We ran HSE06 on one Ti adatom on unsupported puckered single-layer SnSe (remark: the same atoms are lower as another defect; such sites, shapes and spins missed their lab check) and found that its h_Ti above the outer atomic plane (q = +1) is 0.20 angstrom, its Bader charge of the Ti atom in charge state +1 is 1.24 e, its N_↑ − N_↓ (q = 0) is 2 Bohr magnetons, its shortest Ti–Se interatomic distance at charge 0 is 2.53 angstrom, its h_Ti above the outer atomic plane (q = 0) is 0.20 angstrom and its Bader charge of the Ti atom in charge state 0 is 1.11 e.